- MoNTi (P2₁/c): r²SCAN (remark: doubtful: it includes the strain energy of another functional's geometry) configurational energy (Imma ordering taken as zero) -2.200 meV per atom
- MgO₂Sn (P4mm): r²SCAN+D3(BJ) configurational energy (Imma ordering taken as zero) 14.27 meV per atom